At the HSE level, an adatom of Sc on free-standing monolayer 2H-WSe2 shows a charge state with the lowest formation energy at midgap E<sub>F</sub> of 1 e, a maximum stable charge state of 2 e and a q<sub>min</sub> (stable charge states) of 0.00 e.
At the rev-vdW-DF2 level, isolated chromium adatom on an unsupported 2H-MoS<sub>2</sub> monolayer shows a charge state with the lowest formation energy at midgap E<sub>F</sub> of 1 e.
At the dielectric-dependent range-separated hybrid r2SCAN level, Br on Se's site in free-standing monolayer InSe shows a charge state with the lowest formation energy at midgap E<sub>F</sub> of 1 e, a maximum stable charge state of 1 e and a q<sub>min</sub> (stable charge states) of -1 e.
According to rev-vdW-DF2, complex of Zr_W and a nearby H adatom in unsupported monolayer 2H-WS<sub>2</sub> has a charge state with the lowest formation energy at midgap E<sub>F</sub> of -1 e.
According to r2SCAN+rVV10, isolated bismuth adatom on an unsupported 2H-MoSe<sub>2</sub> monolayer has a charge state with the lowest formation energy at midgap E<sub>F</sub> of 0.00 e.
According to dielectric-dependent range-separated hybrid r2SCAN, Cl_ad on free-standing ML h-BN has a charge state with the lowest formation energy at midgap E<sub>F</sub> of -1 e, a maximum stable charge state of 1 e and a q<sub>min</sub> (stable charge states) of -1 e.
At the HSE level, Te-substitutional Ge in freestanding ML 2H-MoTe<sub>2</sub> shows a charge state with the lowest formation energy at midgap E<sub>F</sub> of 0.00 e, a maximum stable charge state of 0.00 e and a q<sub>min</sub> (stable charge states) of -1 e.
According to HSE, V_Ga in free-standing monolayer GaS has a charge state with the lowest formation energy at midgap E<sub>F</sub> of -1 e, a maximum stable charge state of 1 e and a q<sub>min</sub> (stable charge states) of -1 e.
According to dielectric-dependent range-separated hybrid r2SCAN, S on W's site in free-standing monolayer WSSe (Janus 2H) has a charge state with the lowest formation energy at midgap E<sub>F</sub> of 0.00 e, a maximum stable charge state of 1 e and a q<sub>min</sub> (stable charge states) of -1 e.